DFT results

| compound | symmetry | system | method | remark | result |
|---|---|---|---|---|---|
| Nb4N5 | I4/m | - | HSE06 | doubtful: it includes the strain energy of another functional's geometry | ΔE_f -1.14 eV/atom |
| ZrPt6Zn5 | Cmmm | - | PET-OMAD-S (machine-learned potential) | - | lowest zone-center optical phonon frequency (negative if imaginary) 70.46 cm^-1 |
| ordered Sr0.5Ca0.5Ni2F6 | C2/m | - | PBEsol | - | maximum local spin moment 1.693 Bohr magnetons; median photon energy of the optical transitions 11.31 eV; SrNi2F6–CaNi2F6 mixing energy (P-31m endmembers as reference) 5.142 meV/atom |
| FePtCo2Mn8 | Pm | - | HSE06 | doubtful: the cell isn't fully relaxed | net magnetization 3.38 μB per atom |
| chalcopyrite AgAlSe2 | - | substitutional lead impurity at the silver site, 1 in every 10 substituted | r²SCAN+rVV10 | - | substitution energy 1.61 eV |
| YRh7 | Fm-3m | substitutional ruthenium impurity at the rhodium site (next to 12 Rh), 1 in every 28 substituted | r²SCAN | - | unit-cell edge length a 7.798 Å; average distance from the dopant site to its 12 nearest neighbors 2.743 Å; volume change per atom -0.091 % |
| (11-20)-oriented Hf2S surface | P-3m1 | film thickness 10.3 Å | HISS+SOC | - | calculated electronic band gap 0.00 eV |
| (10-10)-oriented Ti5Co surface | P63/mmc | film thickness 4.7 Å | HSE06 | - | D(E) averaged from about 0.2 eV below to about 0.2 eV above E_F 0.630 states/eV per atom |
| Ga6Al2AsSb7 | P3m1 | neutral Ga vacancy (site 5 of 6), 48-atom cell | r²SCAN | doubtful: the moment doesn't fit the electron count, so bands are partly filled on this k-mesh | calculated highest occupied to lowest unoccupied eigenvalue gap 0.000 eV |
| MoCrC | P3m1 | (11-20) surface, 7.3 Å film | TASK | - | work function Φ 3.37 eV |
| Sc2Pd2Ge3 | P21/m | neutral germanium antisite on the palladium site, cell size N_atoms = 28 | PBEsol | - | D(E) averaged from about 0.4 eV below to about 0.4 eV above E_F 0.432 states/eV per atom |
| BaAg2VS4 | I222 | - | EV93 | - | calculated electronic band gap 0.00 eV |